Q: What does GGA-PBEsol give for a (1 0 0)-oriented HfGeO4 surface [Cmmm] (film 9.7 angstroms in thickness)?
A: The electron affinity is 7.18 eV.

Task: estimate the LDA result for a (11-20)-oriented BaSrZnAs2 surface [P3m1] (film 4.4 angstroms in thickness).
Answer: electron affinity 2.43 eV

Task: estimate the GGA-PBEsol result for the (11-20) surface of Na2HCl [R-3m] (3.7 Å film).
Answer: electron affinity 1.33 eV

Task: estimate the GGA-PBEsol result for a (1 0 0)-oriented InGaP2 surface [Pmn21] (film 8.0 angstroms in thickness).
Answer: electron affinity 3.78 eV